Task: estimate the r²SCAN result for cubic PtZn7 [#225].
Answer: formation energy -0.18 eV per atom

Q: What does LDA give for cubic Ni2CoPb [#216] (using the Ni2CoSn cell parameters)?
A: The average DOS within approximately ±0.2 eV of the Fermi level is 1.123 states/eV per atom, the Fermi-surface average of vF is 2.212 10⁵ m/s and the highest spin magnetic moment among all atomic sites is 0.000 μB.

Task: estimate the r²SCAN result for orthorhombic Sc4Bi3Se [#65].
Answer: longest Sc–neighbour distance in the first coordination sphere 3.016 Å

Q: What does HSE give for trigonal AgAuCu3In [#164] (P-3m1 ordered phase, 100% dissimilar pairs) (remark: doubtful: it includes the strain energy of another functional's geometry)?
A: The formation energy is -0.05 eV per atom.

Task: estimate the HSE result for Sn2Ge2SeTe3 [Pm] (-0.8% uniaxial strain along [010]).
Answer: calculated minimum direct band gap 0.967 eV

Q: What does GGA-PBEsol give for rhombohedral V6NO [#148]?
A: The cell parameter a is 4.765 Å, the unit-cell edge length c is 13.54 Å, the density ρ is 6.283 g cm⁻³ and the average distance from each atom to its closest neighbor is 1.950 Å.

Task: estimate the PET-OMat-S (machine-learned potential) result for Ta2NbN3 [P-6].
Answer: elastic stiffness coefficient c44 189.8 GPa, ν_VRH 0.255, longitudinal acoustic velocity (polycrystalline average) 6.710 km/s, polycrystalline transverse sound velocity 3.847 km/s and ΘD (elastic) 561.3 K

Task: estimate the GGA-PBEsol result for hexagonal TmNiGe [#194] (using the TmAuGe cell parameters).
Answer: calculated VBM–CBM gap 0.00 eV

Q: What does r2SCAN+D3(BJ) give for monoclinic ZrTeS2 [#6] (biaxially strained by +3% in the (001) plane)?
A: The volume per atom is 24.9 Å3/atom.

Q: What does TM give for L12 PtNi3 [Pm-3m] (+2% biaxial strain in the (111) plane, other dimensions held)?
A: The net magnetization is 0.66 μ_B/atom.
As measured, unstrained PtNi3 (Cu3Au type (L1_2), ordered, Pm-3m) has a saturation moment per atom of 0.38 μB (annealed, ordered; extrapolated to 0 K).

Task: estimate the r2SCAN+rVV10 result for trigonal GePb8C3 [#156] (biaxially strained by -0.5% in the (0001) plane).
Answer: out-of-plane strain ε⊥ for the (0001) orientation 0.156 %

Q: What does PET-MAD-S 1.6+D3(BJ) (machine-learned potential) give for monoclinic Se2O [#5]?
A: The bulk modulus K is 21 GPa.